## B1 NaCl, (110) surface plane, d_slab = 21.8 Å
DFT-PBEsol results
calculated minimum vertical band gap: 4.388 eV
measured: bulk NaCl (NaCl structure, Fm-3m): band gap = 8.5 eV (approximate value)

## BC8 Si, neutral Si vacancy, 32-atom supercell, referenced to the pure elements
DFT-PBE results
formation energy E_f: 1.90 eV
measured: Si (Fd-3m): vacancy formation energy = 4 eV (high-purity bulk, sealed in hydrogen atmosphere)

## tetragonal BaFe2As2, P atom occupying an As lattice site, x_P = 25%
DFT-PBE results
remark: doubtful
DOS near E_F (about ±0.4 eV): 0.746 states/eV per atom

## Cd4MnS5 in Cm, neutral Cd vacancy (site 4 of 4), 30-atom cell
DFT-PBEsol results
mean outward relaxation of the nearest neighbours around the defect: -0.120 Å
largest host-atom relaxation distance: 0.254 Å

## W2Mo5 in C2/m
DFT-PBEsol results
cell volume per atom: 15.4 Å³ per atom

## Tl3VSe4 in I-43m, P substituting for Se, 1 in 16
DFT-PBEsol results
lattice parameter a: 7.621 Å
average distance from the dopant site to its nearest neighbor: 2.250 Å
change in cell volume per atom: -1.468 %

## InGaSeTe, neutral In vacancy in a sheet, 36-atom cell, from the pure elements
DFT-PBEsol results
formation energy E_f: 2.00 eV

## Fe5Co2Ni3 in P2/m
DFT-PBEsol results
total magnetic moment per atom: 1.73 μ_B/atom

## In4GaBP3As3 in Cm
DFT-r2SCAN results
D_calc: 5.093 g/cc
average distance from each atom to its closest neighbor: 2.334 Å
lattice parameter a: 13.33 Å
b-axis lattice constant: 4.012 Å
c-axis length: 11.58 Å
angle between the a and c axes of the conventional cell: 115.5 degrees

## TiSiGe in C2/m, (100) surface, 13.7 Å film
CHGNet 0.3.0 (machine-learned potential) results
surface energy: 0.84 J/m²

## rocksalt ZrN in Fm-3m, (110) surface plane, d_slab = 19.3 Å
DFT-r2SCAN results
DOS near E_F (about ±0.2 eV): 0.376 states/eV per atom

## InGaAl2O6 in R3
RPBE+D3 results
formation energy referenced to the R3c phases of GaAlO3 and InAlO3: 12.60 meV atom⁻¹

## Mg2SiO4 in Fd-3m, neutral H interstitial, 28-atom cell, from the pure elements
revPBE results
remark: doubtful: it includes the strain energy of another functional's geometry
formation energy E_f: 4.68 eV

## PdNiGe in P4/nmm
DFT-PBEsol results
lattice parameter a: 3.583 Å
c-axis length: 6.209 Å
measured: a = 3.595, c = 6.272 Å (PbFCl type, X-ray diffraction)

## WSSe in P-3m1, 2D slab, layer count 2
PBE0@PBE results
IP: 6.21 eV

## TiVS2, (010) surface slab, approximately 12 Å thick, indexed in the ordered unit cell, with Hf on the outermost Ti sites
DFT-PBEsol results
workfunction: 3.64 eV